{"compound": "bilayer-stepped 4H-SiC(000-1), otherwise H-saturated", "system": "reaction CH3* + H* → CH4(g) (recombinative desorption) at an atom of a step's edge and a top atom bonded to it (Si-CH3 and C-H), 2.62 nm² supercell", "method": "rev-vdW-DF2//r²SCAN+rVV10", "remark": "not checked against measurements", "reaction energy including product desorption [eV]": 2.41, "ΔEr to the adsorbed product state, prior to desorption [eV]": 2.24, "desorption energy of the gaseous product [eV]": 0.17}
{"compound": "Ir", "space_group": "Fm-3m", "system": "tensile loading in the [211] direction, uniaxial stress state", "method": "r2SCAN", "elastic modulus E in the small-strain limit [GPa]": 614}
{"compound": "Si", "space_group": "Fd-3m", "system": "ordered C-for-Si substitution (1 per 32 Si sites), I-43m Si31C cell, zero net charge, [111] tensile loading, transverse and shear stresses relaxed", "method": "r2SCAN", "transverse strain perpendicular to the loading direction and to [1-10] at 1% tensile strain [%]": -0.2, "transverse strain perpendicular to the loading direction and to [1-10] at 2.5% tensile strain [%]": -0.4, "transverse strain perpendicular to the loading direction and to [1-10] at 5% tensile strain [%]": -0.7, "transverse strain perpendicular to the loading direction and to [1-10] at 7.5% tensile strain [%]": -1.0, "transverse strain perpendicular to the loading direction and to [1-10] at 10% tensile strain [%]": -1.2, "transverse strain perpendicular to the loading direction and to [1-10] at 12.5% tensile strain [%]": -1.4}
{"compound": "(111)Si/SiO2 structure (model no. 2)", "system": "O atom (bonded to 2 Si at 1.62 Å with an angle of 144°; 5.5 Å into the amorphous SiO2 from the interface) in a stack", "method": "r²SCAN ΔSCF on HSE06 geometries", "remark": "atoms' shifts narrowly missed their lab check; one small model of the interface", "O 1s binding energy shift relative to the average inside the amorphous SiO2 [eV]": 0.07}
{"compound": "Au_Se defect in a free-standing 2H-MoSe2 monolayer", "method": "r²SCAN+rVV10", "q at EF = E_VBM + Eg/2 [e]": 0.00}
{"compound": "Si27C18O45H54 model of porous organosilicate glass (SiCOH) with two methyls for every three silicon atoms", "system": "reaction Si-CH3 + H2 → Si-H + CH4 of one molecule with one Si-CH3 bond, scission of a representative 1.84 Å bond, with 3 O and 1 C around the attacked silicon and 3 H and 1 Si around the leaving carbon, whose other bonds lie 111°, 111° and 111° from it", "method": "rev-vdW-DF2 on r²SCAN+rVV10 geometries", "remark": "barely checked against measurements; the glass is a bond-switching model; other bonds change too; probably about 0.2 eV too low, to judge by coupled cluster on molecules", "barrier height ΔE‡ relative to the infinitely separated molecule and glass [eV]": 3.00, "activation energy relative to the molecule's lowest-energy state next to the bond [eV]": 3.08}
{"compound": "Si3N4/Al0.25Ga0.75N stack with interfaces on the polar Al0.25Ga0.75N faces", "system": "Si atom (bonded to 4 N at 1.72 to 1.94 Å; 0.0 Å from the defect's centre; 0.6 Å into the amorphous Si3N4 from the interface at the N face (000-1) of Al0.25Ga0.75N) at a Si dangling bond (backed by three N) (charge +1; 0.6 Å into the amorphous Si3N4 from the interface at the N face (000-1) of Al0.25Ga0.75N) in a stack", "method": "HSE06 ΔSCF", "remark": "atoms' shifts narrowly missed their lab check; one small model of the interface; the frozen core made Si's shifts 12% too large in test molecules", "Si 2p CLS vs. the same atom with the defect absent [eV]": 1.03}
{"compound": "dissociative attachment process e + SiH2(AsH3) → H⁻ + SiH(AsH3) in the gas phase", "method": "r²SCAN-D4//ωB97X-D3(BJ)", "remark": "not checked against measurements", "thermodynamic energy threshold E_thr at 0 K [eV]": 2.38}
{"compound": "gas-phase ion-pair formation e⁻ + Ir(allyl)(CO) → Ir(allyl)⁻ + CO⁺ + e⁻", "method": "B2GP-PLYP-D3(BJ)//ωB97X-D3(BJ)", "remark": "not checked against measurements", "thermodynamic energy threshold E_thr at 0 K [eV]": 16.00}
{"compound": "clean Rh(111)", "system": "surface Rh atom (bonded to H and 9 Rh, and to Si of the adsorbate; 0.1 Å above the adsorbate-free surface's top heavy atom; one of 2 alike) beside reacted SiH2Cl2 (split into Cl2Si (on Rh) and 2 × H (on Rh)), surface coverage 1.01 nm⁻²", "method": "RPBE ΔSCF on r²SCAN+rVV10 geometries", "remark": "its lab check passed, but had no case like this; other products may be lower", "Rh 3d5/2 BE (vs. EF, one-point calibration to experiment) [eV]": 307.10, "EB(Rh 3d5/2) − EB(substrate Rh 3d5/2) [eV]": -0.12}
{"compound": "polar orthorhombic (Pca21) HfO2 with Ca on 3.12% of the cation sites and compensating vacancies on 1.56% of the O sites", "system": "(111)-oriented film, ε = +3% (biaxial), one Hf31CaO63 special quasirandom structure, monodomain, x1 along the long cell axis, x3 along P referenced to fluorite", "method": "LDA", "remark": "not checked against measurements", "stiffness coefficient C11 [GPa]": 295, "stiffness coefficient C22 [GPa]": 383, "stiffness coefficient C33 [GPa]": 386, "stiffness coefficient C23 [GPa]": 120, "stiffness coefficient C13 [GPa]": 87, "stiffness coefficient C12 [GPa]": 115}
{"compound": "amorphous Al2O3 with 7.2 OH per nm²", "system": "inhibitor layer of butylphosphonic acid (bound by BuPO3H2 + OH* → PC4H10O3* + H2O), 1.11 nm² cell", "method": "r²SCAN+rVV10", "remark": "this method missed its lab check on layers' densities and losses; one patch of a glass that a learned potential made; the slab has a lower form", "differential reaction energy per molecule between coverages of 5.4 and 6.3 nm⁻² [eV]": 3.89}